First-principles data

When Tm3O4Cl (space group Cmcm) is calculated with r2SCAN shifted to the HSE06 gap, the index of refraction along a at a wavelength of 589 nm is 1.89, the index of refraction for b-polarized light (589 nm) is 1.88 and the c-axis refractive index at 589 nm is 1.89.

When cubic BiK₂IO₆ (space group Fm-3m) is calculated with DFT-r2SCAN, the highest pure quadrupole resonance frequency of oxygen is 3.08 MHz.

When Fe13Si2 (space group C2/m) is calculated with DFT-r2SCAN, the total magnetic moment per atom is 2.16 μB per atom.

When cubic Zr₃N₄ (space group Fd-3m) is calculated with DFT-r2SCAN, the mean Bader charge on zirconium atoms is 2.39 e and the mean Bader charge on nitrogen atoms is -1.79 e.